Computed values

| Crystal | Space group | Case | Method | Density of states N(E) averaged over approximately E$_{F}$ ± 0.4 eV [states/eV per atom] |
|---|---|---|---|---|
| rhombohedral Al3 Ga2 N3 P2 | #160 | In$_\text{Al}$ (next to 1 N), 1 in 12 | r2SCAN+D3(BJ)-ATM | 0.070 |